Computed values

With r2SCANh, we obtain for calcium metasilicate in Cmcm a calculated band-gap energy of 5.17 eV.